crystal & space group & theory & B$_{0}$ [GPa] \\
\hline
SbSiTe3 & R3m & r2SCAN+rVV10 & 35 \\
Ba$_{2}$TaN$_{3}$ & C2/c & r2SCAN & 66 \\
Ca$_{3}$BiO$_{6}$ & R$\bar{3}$ & r2SCAN & 97 \\
Mn$_{8}$Rh & I4/mmm & r2SCAN & 92 \\
Nb$_{6}$RhPd & P4/mmm & r2SCAN & 198 \\
HfZrCu$_{2}$Ga$_{2}$ & Pmc2$_{1}$ & r2SCAN & 137 \\
RbZn(SO4)Cl & P21/c & r2SCAN & 20 \\
MgTi$_{4}$N$_{5}$ & I4/m & r2SCAN & 272 \\
K$_{8}$As$_{2}$Te & R$\bar{3}$m & r2SCAN+rVV10 & 15 \\
AgZn$_{2}$AlSe$_{4}$ & I$\bar{4}$ & r2SCAN+rVV10 & 66 \\
Hf$_{3}$AlO & Cmcm & r2SCAN & 159 \\
Ce$_{2}$Co$_{2}$Ge$_{2}$C & C2/m & r2SCAN & 84 \\
manganocolumbite (manganese niobate) & - & r2SCAN+U & 147 \\
potassium dicyanamide & P2$_{1}$/c & r2SCAN & 21 \\
atokite (Pd$_{3}$Sn) & - & r2SCAN & 167 \\
Li2Mg3Ti6O16 & P21 & r2SCAN & 125 \\